DFT results

Calculations on the trigonal ScAgSe2(10-10) surface (P-3m1) (6.7 Å thick) with LAK (remark: doubtful: it includes the strain energy of another functional's geometry) yield a surface formation energy of 0.5 J m-2.

With r2SCAN meta-GGA, we obtain for the orthorhombic WPd3(100) surface (Pmmn) (4.5 Å thick) a surface formation energy of 1.9 J m-2.

With r2SCAN meta-GGA, we obtain for the orthorhombic AuAg4In(100) surface (Cmmm) (8.2 Å thick) a surface formation energy of 1.0 J m-2.

With r2SCAN+SOC, we obtain for the tetragonal ScPd7Ga2(100) surface (I4/mmm) (8.0 Å thick) (remark: doubtful: it includes the strain energy of another functional's geometry) a surface formation energy of 1.6 J m-2.